Simulation summary

When CHF3 adsorbed on fluorinated wurtzite ZnO(10-10), with 11.9 F per nm² (coverage 0.75 per nm², intact) is calculated with r²SCAN+rVV10 (remark: the surface is metastable, as it has a lower form), the shortest nonbonded distance from adsorbate F to surface Zn is 2.70 Å, the largest change in C-F bond length on adsorption is 0.028 Å and the largest change in C-H bond length on adsorption is -0.003 Å.